First-principles data

Sn3Pb3S2Se4 (space group P-3m1), uniaxial strain ∥ [1-100]: +2.25%
functional: PET-OMAD-S (machine-learned potential)
volume: 26.6 A^3/atom